First-principles data

Co2AgRu4 [Imm2, #44] / SevenNet-0 (machine-learned potential) (remark: doubtful: it relaxed to a cell whose proportions differ from the given one's by over 8%) / lowest zone-center optical phonon frequency (negative if imaginary): -72.47 cm⁻¹
Y3GaO6 [Cmc21], -1% biaxial strain in the (001) plane / r2SCAN (remark: doubtful) / hole effective mass (harmonic mean over directions): 2.086 mₑ
InGa2Al4P7 [Imm2] / PET-OMAD-S (machine-learned potential) / ΔE_f: -0.46 eV/atom
FePt3Pd8 [P2/m, #10] / EAM (force field) / mean atomic volume: 14.4 A^3/atom